Calculated properties

formula & space group & system & functional & remark & result \\
\hline
AgCuZnSiTe3Se & P1 & - & DFT (PBEsol) & - & bulk modulus K 57 GPa \\
cubic CuMoZrHf & F$\bar{4}$3m, cubic & at the lattice parameters of HfZrMoIr & DFT-LDA & - & density of states within about 0.2 eV of the Fermi energy 0.698 states/eV per atom; avg. Fermi velocity v$_F$ 4.317 10⁵ m/s \\
hexagonal PdKCsSi$_2$ & P$\bar{6}$m2, hexagonal & - & MACE-MPA-0 (machine-learned potential) & without LO-TO splitting & highest Γ-point phonon frequency 594 cm-1 \\
rhombohedral MoGeO$_2$ & R$\bar{3}$m, rhombohedral & uniaxial strain ε = -3% along [11$\bar{2}$0] & DFT-LDA & - & density of states within about 0.2 eV of the Fermi energy 0.340 states/eV per atom; avg. Fermi velocity v$_F$ 6.069 10⁵ m/s \\